With HSE06-D3(BJ)//r2SCAN+rVV10, we obtain for a neutral Mg atom on In's site in clean (10-10) face of InN (surface supercell of 1.61 nm²) (remark: r2SCAN+rVV10 missed its lab check; may include the trapping of the dopant's carrier) a ΔE_seg(L6→L1, the top layer), negative for favourable segregation of -1.39 eV, an energy change on moving the atom from the sixth layer to the second layer of -0.58 eV, an E_seg(6→3), negative = favourable of -0.72 eV and a layer-6-to-layer-4 segregation energy, negative values favour segregation of -0.46 eV. With RPBE//r2SCAN+rVV10, we obtain for a neutral Ge atom on Ga's site in clean GaN(10-10) (1.32 nm² cell) (remark: r2SCAN+rVV10 missed its lab check; the reference has a trapped carrier, so it depends on that one's depth) a ΔE_seg(L6→L1, the top layer), negative for favourable segregation of -0.97 eV, an energy change on moving the atom from the sixth layer to the second layer of -0.87 eV, an E_seg(6→3), negative = favourable of -0.21 eV and a layer-6-to-layer-4 segregation energy, negative values favour segregation of -0.29 eV.